Crystal  Case  Theory  Remark  Log10 of the reaction probability per collision from the gas (300 °C, if the layer doesn't block it)
H2O* → OH* + H* on Mo(110) precovered with 4.5 N(CH3)2/nm²  in-plane cell area 1.12 nm²  harmonic transition-state theory on rev-vdW-DF2  this method missed its lab check on clean surfaces' barriers; the layer rearranges into a higher form than its reference, and a lower one may exist; any barrier to entering the layer is left out  -2.7